Simulation summary

| crystal | space group | case | functional | result |
|---|---|---|---|---|
| AlSi31 | I-43m | (211) surface | r2SCAN | γ_surf 1.6 J/m2 |
| monoclinic Ga₂O₃ | - | - | r2SCAN | net magnetic moment μ 0.0 μ_B/atom |